First-principles data

PBEsol predicts that an adsorbed titanium cluster of 4 atoms on clean TaC(100) (unreacted with the surface) (remark: the same calculation in r2SCAN+rVV10 missed its lab check; its magnetic state differs between methods) has an energy of the heaped or upright form less the flat-lying form of 2.77 eV.